First-principles data

Experimentally, unstrained HfO2 (phase not stated) has a refractive index of 1.95 (infrared). Calculations on HfO2 (Pca21) (-1% biaxial strain in the (100) plane) with HSE06+BSE yield a real part of the complex refractive index at 589 nm with excitonic effects of 2.248.
With HSE06+BSE, we obtain for hafnium zirconate (HfZrO4) (Cmmm) a real part of the complex refractive index at 589 nm with excitonic effects of 2.242.
Calculations on LaH2I (P-3m1) with HSE06+BSE yield a real part of the complex refractive index at 589 nm with excitonic effects of 2.562.
With HSE06+BSE, we obtain for BaGaAlSe4 (P4/nbm) (-0.75% biaxial strain parallel to (001)) a real part of the complex refractive index at 589 nm with excitonic effects of 2.612.
With G0W0+BSE, we obtain for Be2SSe (P-4m2) a real part of the complex refractive index at 589 nm with excitonic effects of 2.400.
Experiment gives AlN (P63mc) a refractive index of 2.11 (at 1550 nm, 300 K). With HSE06+BSE, we obtain for aluminium nitride (AlN) (Fm-3m) a real part of the complex refractive index at 589 nm with excitonic effects of 2.391.
With HSE06+BSE, we obtain for HfSnO4 (C2/m) a real part of the complex refractive index at 589 nm with excitonic effects of 2.038.
With HSE06+BSE, we obtain for MgTlCl3 (Pm-3m) a real part of the complex refractive index at 589 nm with excitonic effects of 2.103.
In experiments on SrTe (Fm-3m), the refractive index is 2.408 (at 589 nm). Calculations on SrTe (P63/mmc) with G0W0+BSE yield a real part of the complex refractive index at 589 nm with excitonic effects of 2.551.
Calculations on MgY2O4 (Fd-3m) with HSE06+BSE yield a real part of the complex refractive index at 589 nm with excitonic effects of 1.979.
With HSE06+BSE, we obtain for wurtz-stannite MgCu2SiS4 a real part of the complex refractive index at 589 nm with excitonic effects of 2.604.
Experimentally, ZnWO4 (P2/c) has a refractive index of 2.2. Calculations on sanmartinite (zinc tungsten oxide) with HSE06+BSE yield a real part of the complex refractive index at 589 nm with excitonic effects of 2.365.